Simulation summary

Crystal & Symmetry & System & Theory & Remark & Carbon-13 contact hyperfine coupling [MHz] & ¹³C anisotropic hyperfine parameter b (A∥ = a + 2b) [MHz] & Atomic spin population (Voronoi partitioning) [electrons] \\
\hline
4H-SiC & P6$_{3}$mc & rhodium in an interstitial position (Rh$_{\mathrm{i}}$), 4H polytype, charge +1, spin 1, about C3v symmetry, nucleus: C with 4 Si at 1.85 to 2.04 Å and 1 Rh at 2.19 Å, 2.19 Å from the atom with the most spin, mean of 3 alike & DD-PBE0 on HSE06 geometries & the ground state is unsure & 14.5 & 2.93 & 0.046 \\